{"formula": "HgGa4As4S", "sg": "R3m", "xc": "r2SCAN meta-GGA", "vibrational free energy (200 K) [meV/atom]": 7}
{"formula": "C4H4O4N2", "sg": "P21/c", "xc": "r²SCAN+rVV10", "vibrational free energy (1000 K) [meV/atom]": -17}
{"formula": "BaAg2TiO4", "sg": "I222", "xc": "r2SCAN meta-GGA", "vibrational free energy (298 K) [meV/atom]": -2}
{"formula": "Co3Ir2", "sg": "C2/m", "xc": "r2SCAN meta-GGA", "vibrational free energy (200 K) [meV/atom]": 9}
{"formula": "CrW2Te2Se4", "sg": "Pc", "xc": "r²SCAN+rVV10", "vibrational free energy (200 K) [meV/atom]": 9}
{"formula": "In3AsS3", "sg": "Cm", "xc": "r²SCAN+rVV10", "vibrational free energy (200 K) [meV/atom]": 5}
{"formula": "MgHg2Te3", "sg": "Cc", "xc": "r²SCAN+rVV10", "vibrational free energy (100 K) [meV/atom]": 8}
{"formula": "HAsTeO5", "sg": "P21/c", "xc": "r²SCAN+rVV10", "vibrational free energy (600 K) [meV/atom]": -8}
{"formula": "GeS (germanium(II) sulfide)", "sg": "P63mc", "xc": "r²SCAN+rVV10", "vibrational free energy (200 K) [meV/atom]": 9}
{"formula": "Cu2GeS3", "sg": "Imm2", "xc": "r2SCAN meta-GGA", "vibrational free energy (298 K) [meV/atom]": -9}